DFT results

Within MS-B86bl, ordered TaAs0.5P0.5 (Imm2) (Imm2 site ordering, fraction of unlike pairs = 50%) (remark: doubtful: it includes the strain energy of another functional's geometry) is found to have a relative energy taking the Imm2 atomic ordering with 17% unlike-species pairs as zero of -2.987 meV per atom.